Simulation summary

formula  symmetry  method  volume per atom [Å^3/atom]
beryllium zirconium nitride (Be₄ZrN₄)  I422  r2SCAN  9.0
Li₂Ba₂AgAsTe₂  P6₃/mmc  r2SCAN+rVV10  29.3
Mg12Zn3RhTe16  I-43m  r2SCAN+rVV10  32.1
Cs₂GeTe₃  C2/m  r2SCAN+rVV10  44.0
cubic SrFeO₃  -  r2SCAN+U  11.4
Zn₁₂ScHfTi₄O₇N₁₁  Pc  r2SCAN  12.2
La₂Ta₂O₇Cl₂  P4₂/m  r2SCAN  16.2
Ag₁₈AuHg₃In₆ intermetallic  C2/m  r2SCAN  18.9
HgCdGa₃As₃Se₂  Cc  r2SCAN  25.1
TaPd2Cu  I4/mmm  r2SCAN  14.5
cesium calcium hydride (Cs₂CaH₄)  I4/mmm  r2SCAN+rVV10  22.7
LiBiS2  C2/c  r2SCAN+rVV10  21.3